Computed values

Formula	Space group	System	Functional	Result
SnPt2S3Se3	-	sheet	DFT-r2SCAN	length of lattice vector a 3.664 Å; cell length b 18.96 Å; thickness between the outermost atoms 2.931 Å
SiGeO4	Cmmm	Ga substituting for Ge, under -2.25% of biaxial strain in the (001) plane ({001} on the underlying tetragonal axes), 12.5% Ga	DFT-PBEsol	length of lattice vector a 5.926 Å; cell length b 5.991 Å; length of lattice vector c 2.831 Å; average bond length at the dopant site (6 nearest neighbors) 1.913 Å; ΔV/V (per-atom volumes) 0.222 %
orthorhombic Zr₂AlSb	Pmn2₁	-	DFT-PBEsol	length of lattice vector a 4.077 Å; cell length b 7.244 Å; length of lattice vector c 5.596 Å; crystal density 6.656 g cm⁻³; mean nearest-neighbour (NN) spacing 2.775 Å; mean Sb–neighbor distance (9 nearest neighbors) 2.895 Å
tetragonal LiH₂N	P4₂/ncm	manganese replacing lithium (MnLi), 25% Mn	PBE+D3(BJ)	length of lattice vector a 3.653 Å; length of lattice vector c 9.336 Å; average bond length at the dopant site (8 nearest neighbors) 2.339 Å; ΔV/V (per-atom volumes) 11.85 %
cubic Cs₂SeBr₆	Fm3̄m	strontium replacing cesium (SrCs), 1 in 8	DFT-r2SCAN	length of lattice vector a 10.77 Å; average bond length at the dopant site (12 nearest neighbors) 3.678 Å; ΔV/V (per-atom volumes) -3.011 %
rhombohedral ZrTiN₂	R3̄m	-	DFT-PBEsol	length of lattice vector a 3.108 Å; length of lattice vector c 15.16 Å; crystal density 6.563 g cm⁻³; mean nearest-neighbour (NN) spacing 2.171 Å; shortest interatomic distance d_min 2.145 Å
monoclinic HfTi₃Si₄	Pm	tantalum replacing hafnium (TaHf), 1 in 4	DFT-PBEsol	length of lattice vector a 5.020 Å; cell length b 3.651 Å; length of lattice vector c 6.529 Å; average bond length at the dopant site (7 nearest neighbors) 2.647 Å; ΔV/V (per-atom volumes) -0.871 %
Al3GaO6	R3	Sn substituting for Al (site 2 of 3), 16.7% Sn	DFT-r2SCAN	length of lattice vector a 4.948 Å; length of lattice vector c 13.22 Å; average bond length at the dopant site (6 nearest neighbors) 2.204 Å; ΔV/V (per-atom volumes) 6.423 %